With an independent-particle absorption spectrum (r²SCAN, shifted to HSE06's gap), we obtain for tetragonal LuO8TaVY (I-4) (gap: HSE06, wavelength: 589, thickness: 500) an Abbe no. of 30.4.
Calculations on CsLuHf2O6 (Immm) (gap: HSE06, wavelength: 589, thickness: 500) with an independent-particle absorption spectrum (r²SCAN+rVV10, shifted to HSE06's gap) yield an Abbe no. of 52.1.
With an independent-particle absorption spectrum (r²SCAN, shifted to HSE06's gap), we obtain for LiAlSeBr2 (Cc) (gap: HSE06, wavelength: 589, thickness: 500) an Abbe no. of 26.3.
With an independent-particle absorption spectrum (r²SCAN, shifted to HSE06's gap), we obtain for orthorhombic BeCO3 (Ama2) (gap: HSE06, wavelength: 589, thickness: 500) an Abbe no. of 73.5.
With an independent-particle absorption spectrum (r²SCAN, shifted to HSE06's gap), we obtain for BaB2O3F2 (P31m) (gap: HSE06, wavelength: 589, thickness: 500) an Abbe no. of 96.7.
With an independent-particle absorption spectrum (r²SCAN+rVV10, shifted to HSE06's gap), we obtain for orthorhombic As2O3 (Fdd2) (gap: HSE06, wavelength: 589, thickness: 500) an Abbe no. of 31.0.
Calculations on orthorhombic perovskite CaHfO3 (gap: HSE06, wavelength: 589, thickness: 500) with an independent-particle absorption spectrum (r²SCAN+rVV10, shifted to HSE06's gap) yield an Abbe no. of 45.7.
With an independent-particle absorption spectrum (r²SCAN, shifted to HSE06's gap), we obtain for rhombohedral Au2Lu5Na3O10 (R-3m) (gap: HSE06, wavelength: 589, thickness: 500) an Abbe no. of 16.9.